Calculated properties

According to rev-vdW-DF2, atomic H adsorbed on Al-terminated Al3Ti(110) precovered with 8.6 CH3 per nm² (1.4 nm² cell) (remark: the surface itself rearranges; the layer rearranges into a lower form than its reference; the layer is metastable) has a work function change on adsorption of -0.02 eV and a highest harmonic wavenumber of the adsorbate of 1408 cm-1. At the rev-vdW-DF2 level, Al(CH3CH(CH2)CH3)(Me-amd) adsorbed on Al-terminated Ni2Al3(10-11) (Me-amd: N,N'-dimethylacetamidinate) shows a work function change on adsorption (one adsorbate per 1.93 nm²) of -0.30 eV and a highest harmonic wavenumber of the adsorbate of 3004 cm-1. According to r²SCAN+rVV10, HCOOH on the bare titanium (0001) surface (molecular adsorption, coverage 0.84 nm⁻²) (remark: the slab's magnetism is unchecked; the slab's magnetism is probably much exaggerated; at best metastable, as a reacted form is lower in r2SCAN+rVV10) has a work function change on adsorption of -0.62 eV and a magnitude of the adsorbate's Hirshfeld spin moment of 0.16 μB. According to r²SCAN+rVV10, SiH3(NiPr2) on the bare aluminum (111) surface (molecular adsorption, coverage 0.91 nm⁻²) has a work function change on adsorption of -0.73 eV. At the rev-vdW-DF2 level, Ta(CH3)2(NH2)Cl2 adsorbed on the N-terminated (10-11) surface of ε-TaN (remark: a bond is so stretched that an adsorbate may be little more than its pieces; some starts fell apart, so it may be short-lived) shows a work function change on adsorption (one adsorbate per 1.12 nm²) of 0.40 eV.